With GFN1-xTB (tight binding), we obtain for ordered Sn0.375Si0.125Ge0.5 (P-43m, No. 215) an alloy formation enthalpy from the F-43m parent compounds SiGe and SnGe of -22.77 meV atom⁻¹.